formula; space group; system; method; remark; result
4H-SiC; P63mc; Ge on Si's site next to vanadium (V, which isn't a vacancy) on Si's site, 4H polytype, charge +1, on the Si site with 4 C at 1.89 to 1.90 Å and the Si site with 4 C at 1.88 to 1.89 Å, atom: Ge with 4 C at 1.95 to 1.99 Å, part of the defect; HSE06 ΔSCF on r2SCAN geometries; such values missed their lab check; core-level Ge 2p binding-energy shift (relative to Ge on Si's site at charge 0) 0.49 eV
GeO2 on Ge(001); -; "Ge atom (bonded to 1 O at 1.79 Å and 3 Ge at 2.47 to 2.51 Å; 1.5 Å from the defect's centre; 0.9 Å into the amorphous GeO2 from the interface) at an O vacancy (charge 0; 1.5 Å into the amorphous GeO2 from the interface) in a stack"; PBEsol ΔSCF on HSE06 geometries; "atoms' shifts narrowly missed their lab check; one small model of the interface; includes this model's interface dipole"; "core-level Ge 2p binding-energy shift (relative to the mean line inside the Ge without the defect) 0.68 eV; initial-state part of the Ge 2p shift (relative to the mean line inside the Ge without the defect) 0.29 eV; final-state (screening) part of the Ge 2p shift (relative to the mean line inside the Ge without the defect) 0.39 eV"
hexagonal lanthanum sesquioxide; -; defect pair of substitutional Ge on the La site and substitutional Ge on the La site, charge 0, atom: Ge with 3 O at 1.91 to 2.07 Å, part of the defect; HSE06 ΔSCF on r2SCAN geometries; such values missed their lab check; core-level Ge 2p binding-energy shift (relative to Ge on La's site at charge +1) -1.27 eV
tetragonal germanium(IV) oxide; -; substitutional Co on the Ge site, charge -1, atom: Ge with 6 O at 1.85 to 1.92 Å, 2.8 Å from the defect; HSE06 ΔSCF on r2SCAN geometries; such values missed their lab check; core-level Ge 2p binding-energy shift (relative to the perfect crystal) -0.53 eV
coherent epitaxial Si0.5Ge0.5 film on Si(001); -; "Ge atom (bonded to 2 Ge at 2.46 Å and 1 Si at 2.46 Å; 2.0 Å from the defect's centre; 6.5 Å into the Si0.5Ge0.5 from the interface) at a Ge vacancy (charge -1; spin moment 1 μB; 7.8 Å into the Si0.5Ge0.5 from the interface) in a stack"; HSE06 ΔSCF; "atoms' shifts narrowly missed their lab check; one small model of the interface; the mean of any spin-split line"; core-level Ge 2p binding-energy shift (relative to the mean line inside the Si0.5Ge0.5 without the defect) -0.76 eV
monoclinic zirconium(IV) oxide; P2_1/c; defect pair of substitutional Nb on the Zr site and substitutional Ge on the Zr site, charge -1, atom: Ge with 3 O at 1.94 to 2.03 Å, part of the defect; PBEsol ΔSCF on r2SCAN geometries; such values missed their lab check; core-level Ge 2p binding-energy shift (relative to Ge on Zr's site at charge 0) -1.81 eV
SiO2/Si0.75Ge0.25(001) strained to Si; -; "Ge atom (bonded to 3 Si at 2.39 to 2.72 Å and 1 Ge at 2.43 Å; 2.1 Å from the defect's centre; 7.7 Å into the Si0.75Ge0.25 from the other interface) at a Si vacancy (charge -2; 8.9 Å into the Si0.75Ge0.25 from the interface) in a stack"; PBEsol ΔSCF on HSE06 geometries; "atoms' shifts narrowly missed their lab check; one small model of the interface; the alloy is an ordered stand-in"; "core-level Ge 2p binding-energy shift (relative to the mean line inside the Si0.75Ge0.25 without the defect) -0.85 eV; initial-state part of the Ge 2p shift (relative to the mean line inside the Si0.75Ge0.25 without the defect) -0.72 eV; final-state (screening) part of the Ge 2p shift (relative to the mean line inside the Si0.75Ge0.25 without the defect) -0.13 eV"
wurtzite aluminium nitride; P6_3mc; defect pair of substitutional Ge on the Al site and substitutional C on the N site, charge -2, atom: Ge with 1 C at 1.96 Å and 2 N at 2.06 Å, part of the defect; r2SCAN ΔSCF; such values missed their lab check; "core-level Ge 2p binding-energy shift (relative to Ge on Al's site at charge +1) -3.78 eV; initial-state part of the Ge 2p shift (relative to Ge on Al's site at charge +1) -3.39 eV; final-state (screening) part of the Ge 2p shift (relative to Ge on Al's site at charge +1) -0.39 eV"
diamond-cubic Ge; Fd-3m; Si on Ge's site next to interstitial Li, at the measured lattice, charge +1, atom: Ge with 3 Ge at 2.44 to 2.50 Å, 1 Si at 2.45 Å and 1 Li at 2.53 Å, 2.4 Å from the defect; HSE06 ΔSCF on r2SCAN geometries; "such values missed their lab check; one k-point can split like atoms by about 0.3 eV"; core-level Ge 2p binding-energy shift (relative to the perfect crystal) 0.35 eV